Calculated properties

Within HISS, a threefold-coordinated Ga atom with one dangling bond and three N neighbours, near the interface between SiO2 and the polar faces of GaN (0.7 Å into the GaN from interface 1, the Ga face, (0001), of GaN against SiO2, total charge 0, reaction: Ga• + H2 → Ga-H + H) (remark: one path at one site in one model; the released atom ends up bonded, not free; more than one step, with one saddle converged; not checked against measurements) is found to have an energy at the top of the minimum-energy path relative to the unreacted neutral dangling bond and isolated H2 of 1.19 eV.